{"compound": "gas-phase reaction Co(acac)2 → Co(acac)(CH3) + CH3C(O)CHCO", "system": "acac: acetylacetonate", "method": "rev-vdW-DF2//PBE0-D3(BJ)", "remark": "not checked against measurements", "reaction enthalpy at 298 K [kJ/mol]": 278.8}
{"compound": "single-atom Pb on a suspended graphene monolayer with a 21.8° misorientation tilt grain boundary built from pentagons and heptagons", "system": "adsorption minimum, periodically repeated 96-atom sheet", "method": "r2SCAN+rVV10", "work function (on the atom's side) [eV]": 3.91}
{"compound": "O₂ interstitial in melt-quenched amorphous InGaZnO₄ (quench rate: 3 K/ps)", "system": "cavity-adjacent position occupied in the 0 charge state by spin-triplet O₂, both O atoms uncoordinated by metal, εF at the CBM, chemical potential taken from O₂ gas", "method": "HISS", "remark": "a learned potential made the glass; not checked against measurements, and a related check on crystals missed; without dispersion; one site in one model; includes a lasting rearrangement of the glass", "formation energy (charge -1) [eV]": 0.26, "formation energy (charge -2) [eV]": -0.27}
{"compound": "bond scission of adsorbed SiF₂(CH₃)₂ that gives SiF(CH₃)₂* and F* on ruthenium (0001)", "method": "harmonic transition-state theory on r2SCAN+rVV10//rev-vdW-DF2", "remark": "the same calculation in rev-vdW-DF2 missed its lab check on barriers; DFT didn't follow the whole path", "log10 of the forward rate constant in s⁻¹ (200 °C)": 4.9, "log10 of the forward rate constant in s⁻¹ (300 °C)": 6.2, "log10 of the forward rate constant in s⁻¹ (400 °C)": 7.1, "log10 of the backward rate constant in s⁻¹ (300 °C, per site at unit coverages)": 8.1, "log10 of the reaction probability per collision from the gas (300 °C)": -4.9}
{"compound": "α-Al₂O₃", "system": "Gd on the Al site, optimal growth conditions for doping, Gd at -1.64 eV and Al at -0.11 eV on a chemical-potential scale where the pure elements are 0", "method": "r2SCAN with HSE06 band edges + a polaron self-interaction correction", "remark": "the guest's 4f shell is frozen; not checked against measurements", "formation energy with Fermi level at valence band top (charge +1) [eV]": 2.10}
{"compound": "aqueous [Ni(C4H5NO4)(H2O)3]", "system": "octahedral, triplet, ligand bound by 1 amine N and 2 carboxyl O; ligand, in any protonation state: iminodiacetate", "method": "B3LYP-D4/C-PCM with 12 explicit outer waters", "mean bond length from Ni to the ligand's carboxyl O [Å]": 2.056, "mean bond length from Ni to the ligand's amine N [Å]": 2.111, "mean bond length from Ni to water [Å]": 2.128, "number of hydrogen bonds donated to the outer waters": 6, "number of hydrogen bonds accepted from the outer waters": 8}
{"compound": "SiO₂ in a low-density amorphous state", "system": "one NH3 molecule, bottleneck of one cell, ring = 9 Si + 9 O, d(bottleneck center–nearest atom) = 2.58 Å in the unperturbed host, guest–host d_min = 2.24 Å for H···O", "method": "r2SCAN+rVV10", "remark": "not checked against measurements; the glass is a bond-switching model", "barrier to permeation (highest point of the easiest path through the glass, relative to the free gas) [eV]": -0.17, "barrier to diffusion (highest point of the easiest path through the glass, relative to the lowest site) [eV]": 0.65, "zero-point correction to the barrier to permeation [eV]": 0.07}
{"compound": "(Li, Zr) co-doped layered hexagonal GaN with 2.08% Li and 4.17% Zr on the cation sites, layers held flat", "system": "zero external stress, random alloy modelled by one Ga₄₅Zr₂LiN₄₈ SQS", "method": "r2SCAN", "remark": "not checked against measurements", "lattice constant a [Å]": 3.321, "lattice constant c [Å]": 4.748}